LAK on r2SCAN geometries predicts that InGaZnO$_4$:W (R3m, 11.1% substitution on the Ga site, [W] = 1.4×10²¹ cm⁻³) (crystal with Ga and Zn in separate layers, periodic array of neutral dopants, at the undoped r2SCAN lattice, site symmetry m, no spin-orbit coupling) (remark: the same calculation in HSE06 missed its lab check; another form is close in energy, and other methods may prefer it) has a calculated doping-induced band gap change between the host-like band edges of 0.089 eV.